DFT (PBEsol) run on NH4Ga3F9 (#186) finished: formation energy = -1.95 eV atom⁻¹
DFT (PBEsol) run on Ba2Pd (P42/mnm), (310) surface finished: E_surf = 0.56 J m-2